- diamond cubic Si, nearest-neighbor N_{Si}–Au_{Si} pair, charge +1, Cs symmetry, local vibrational mode: the highest of 2: r2SCAN fraction of the mode's kinetic energy localized on the defect's N atom 0.78, fraction of the mode's kinetic energy on a Si atom 1.86 Å from the defect's N atom (larger fraction of 2 such atoms) 0.09, lesser of the fractional contributions to the mode kinetic energy from the 2 Si neighbours 1.86 Å away from the N of the defect 0.09, tilt of the defect N atom's oscillation direction away from ⟨110⟩ 0 deg
- sinoite (Si2N2O), nearest-neighbor H_{i}–Al_{Si} pair, charge 0, C1 symmetry, local vibrational mode: the 2nd highest of 2, mostly of atoms other than the defect's H, in a phonon gap: r2SCAN (remark: may lie within the host's longitudinal optical band) modal KE fraction (N neighbour, 1.03 Å from defect H) 0.58, fraction of the mode's kinetic energy on a nearby Si atom (larger contribution of 2 such atoms) 0.12, fractional contribution of a nearby silicon atom to the kinetic energy of the mode (lesser of 2 such contributions) 0.11, fraction of the mode's kinetic energy localized on the defect's H atom 0.07
- 4H-SiC [P63mc], C on Si's site next to interstitial O, 4H polytype, charge 0, C1 symmetry, local vibrational mode: the 5th highest of 6, in a phonon gap: r2SCAN mode KE fraction on one C (1.41 Å from defect O) 0.02
- monoclinic HfO2 [P21/c], N on O's site, charge +4, at a 3-fold site of O, C1 symmetry, local vibrational mode: the highest of 2: r2SCAN fraction of the mode's kinetic energy localized on the defect's N atom 0.61, modal KE fraction (O neighbour, 1.36 Å from defect N) 0.26, modal KE fraction (O neighbour, 1.37 Å from defect N) 0.13